Simulation summary

Formula & Space group & Case & Theory & Remark & Result \\
\hline
tetragonal NbAl$_3$ (niobium trialuminide) & I4/mmm & D0₂₂ structure, compressive loading in the [100] direction, remaining stresses relaxed & r²SCAN & past the first instability in r2SCAN & shortest Nb-Al distance (among the unstrained crystal's neighbours, at the highest stress) 2.64 Å; longest Nb-Al distance (among the unstrained crystal's neighbours, at the highest stress) 3.01 Å; shortest Al-Al distance (among the unstrained crystal's neighbours, at the highest stress) 2.64 Å; longest Al-Al distance (among the unstrained crystal's neighbours, at the highest stress) 2.98 Å \\
amorphous In2O3 & - & reaction In-O + HBr → In-Br + H-O of one molecule with one In-O bond, at one 2.06 Å bond picked for a low transition state, with the attacked In bonded to 5 O, and the leaving O to 3 In at angles of 119° and 122° to the bond & rev-vdW-DF2 on r2SCAN+rVV10 geometries & the same calculation in r2SCAN+rVV10 missed its lab check on reaction energies; a learned potential made the glass; other bonds change too; the search is unsure in glasses with a metal; the molecule falls apart with no barrier; the attacked bond doesn't fully break; includes a lasting rearrangement of the glass & reaction energy (from the free gas and the empty glass, negative if favourable) 0.60 eV \\
gas-phase reaction GaF$_3$ + H$_2$O$_2$ → Ga(OOH)F$_2$ + HF & - & - & collision-limit rate theory on PW6B95-D3(BJ)//ωB97X-D3(BJ) & the same calculation in ωB97M-V missed its lab check on rates; no saddle was found, and the real rate may be far lower & log10 of an upper bound on the rate constant in cm³ molecule⁻¹ s⁻¹ (100 °C, high-pressure limit) -13.1; log10 of an upper bound on the rate constant in cm³ molecule⁻¹ s⁻¹ (200 °C, high-pressure limit) -12.4; log10 of an upper bound on the rate constant in cm³ molecule⁻¹ s⁻¹ (300 °C, high-pressure limit) -11.8; log10 of an upper bound on the rate constant in cm³ molecule⁻¹ s⁻¹ (400 °C, high-pressure limit) -11.4 \\
amorphous In-Ga-Zn oxide (In:Ga:Zn = 3:2:1) & - & O atom (bonded to 2 In and 1 Ga; 2.70 Å from the defect) at interstitial H (charge -1; as H on metal; nearest metals In at 1.8 Å, In at 1.9 Å, In at 2.7 Å, In at 3.0 Å and Zn at 3.2 Å) & HSE06 on r2SCAN geometries & such values missed their lab check; a learned potential made the glass; usually not the lowest form at this charge & quadrupole coupling C_Q of ¹⁷O 4.82 MHz \\
monoclinic gallium(III) oxide & - & beryllium–silicon complex (Be$_{\mathrm{Ga}}$–Si$_{\mathrm{Ga}}$), +1 charge state, S = 1/2, on a 4-fold coordinated Ga site (mean Ga–O distance 1.84 Å) and a 4-fold one (mean Ga–O distance 1.84 Å), near-Cs symmetry & r2SCAN on HSE06 geometries & - & net spin on all the Be atoms -0.01 electrons; net spin on all the Ga atoms -0.02 electrons; net spin on all the O atoms 1.03 electrons; net spin on all the Si atoms 0.00 electrons \\
MgO (magnesia) & - & titanium–vacancy complex (Ti$_{\mathrm{Mg}}$–V$_{\mathrm{O}}$), charge 0, spin 1, about C4v symmetry, nucleus: Mg with 5 O at 2.09 to 2.12 Å, 2.9 Å from the atom with the most spin, mean of 4 alike & PBEsol on HSE06 geometries & the isotropic part lacks core polarization & isotropic ²⁵Mg hyperfine coupling a -3.23 MHz; axial ²⁵Mg hyperfine coupling b (A∥ = a + 2b) -0.50 MHz \\
CH$_3$CH(CH$_3$)OH* → CH$_3$CH(CH$_3$)O* + H* on Ru(0001) precovered with 0.6 cymene nm⁻² & - & 1.59 nm² cell, cymene: p-cymene & rev-vdW-DF2 & this method missed its lab check on clean surfaces' barriers & activation barrier from the adsorbed reactant 0.65 eV \\
gas-phase encounter complex of MoO$_2$Br$_2$ and Si(NH$_2$)$_3$ leading to MoOBr$_2$ and Si(O)(NH$_2$)$_3$ & - & doublet; second reactant: a molecular model of a K centre, which is a threefold Si with an unpaired electron; surface modeled: silicon nitride & PBE0-D3(BJ)//ωB97X-D3(BJ) & not checked against measurements & enthalpy at 298 K relative to the separated reactants -110.3 kJ/mol \\
interstitial H near the interface of pseudomorphic Al0.25Ga0.75As on GaAs(001) & - & 5.7 Å into the GaAs from interface 1, bonded to 1 As + 1 Ga at charge +1, bonded to 1 Ga at charge -1, Fermi level at the VBM of GaAs, against H2 molecules & HISS & one site in one model; not checked against measurements & formation energy (charge +1) 0.65 eV; formation energy (charge 0) 2.08 eV \\
reaction Mo(N(CH3)2)2N* → Mo(N(CH3)2)2* + N* on Mo/N-terminated β-Mo2N(001) & - & - & optB88-vdW//rev-vdW-DF2 & this method puts whole depositions too far uphill & reaction energy (each species adsorbed separately) 0.21 eV \\
interstitial H in amorphous In-Al-Zn oxide (In:Al:Zn = 3:1:2) & - & 154-atom sample no. 4 & HSE06 & a learned potential made the glass; not checked against measurements; the RPA puts such levels lower in energy & transition level below conduction band (+1/-1, between each charge's most stable site, counting only the hydride at -1) -1.02 eV; transition level below conduction band (+1/-1, between each charge's most stable site) -0.58 eV \\
MoCl$_5$ on a fluorinated rutile TiO$_2$(110) slab with 5.2 terminal and 5.2 bridging F per square nanometre & - & molecularly adsorbed at 0.87 per nm² & r2SCAN+rVV10 & the gap nearly closes, so it's sensitive to the cell and method; the surface is metastable, as it has a lower form & shortest bond from adsorbate Mo to surface F 2.20 Å; largest change in Mo-Cl bond length on adsorption 0.073 Å \\
Rh interstitial in a-ZrO$_2$ & - & charge state q = +3, electron chemical potential at midgap, average over the cells' most stable sites & DD-PBE0 on r2SCAN geometries & not checked against measurements; a learned potential made the glass & solution energy (against a free Rh atom) -3.50 eV \\
monoclinic hafnia & P2$_1$/c & yttrium–lithium complex (Y$_{\mathrm{Hf}}$–Li$_{\mathrm{i}}$), charge 0, atom: Y with 7 O at 2.16 to 2.38 Å, part of the defect & r²SCAN & - & Bader charge of Y (ground state) 2.23 e \\
rhombohedral Pb$_2$ZrTiO$_6$ (PZT 50/50) & R3m & chromium interstitial defect & DD-RSH-CAM & a lower state may be missing; a further charge may be stable; this method missed its lab check & lowest stable charge 0.00 e \\
InAs (F-43m) with Sn on 3.12% of the As sites (5.6×10²⁰ cm⁻³) & - & periodic array of neutral dopants, at the undoped r2SCAN+rVV10 lattice, no spin-orbit coupling & TASK on r2SCAN geometries & not checked against measurements & shift of the valence band edge on doping (aligned at the host's cores) 0.218 eV; spectral weight kept by the valence band edge 79 %; share of the valence band edge on Sn 13 %; shift of the conduction band edge on doping (aligned at the host's cores) 0.094 eV; spectral weight kept by the conduction band edge 97 %; share of the conduction band edge on Sn 1.1 % \\